r²SCAN gives Gd on Ge's site in alpha-quartz GeO2 in P3121 a Q_Bader(Gd), q = +3 of 2.26 e, a Q_Bader(Gd), q = +2 of 2.26 e and a Q_Bader(Gd), q = -1 of 2.21 e.